* melt-quenched amorphous Sn$_{25.2}$Al$_{9.8}$O$_{65}$: r2SCAN+rVV10 (remark: a learned potential made the glass) harmonic phonon specific heat at 100 K 0.160 J/g·K, harmonic phonon specific heat at 150 K 0.249 J/g·K, harmonic phonon specific heat at 200 K 0.322 J/g·K, harmonic phonon specific heat at 250 K 0.378 J/g·K, harmonic phonon specific heat at 300 K 0.421 J/g·K, harmonic phonon specific heat at 400 K 0.477 J/g·K
* melt-quenched amorphous Si$_{26.8}$Al$_{12.4}$B$_{2.1}$O$_{25.9}$N$_{32.9}$: r2SCAN+rVV10 (remark: a learned potential made the glass) density ρ 2.910 g cm⁻³, Young's modulus 186.483 GPa, average number of nearest neighbors per cation 4.058, average nearest-neighbor bond length 1.745 Å, E$_{form}$ -1.881 eV/atom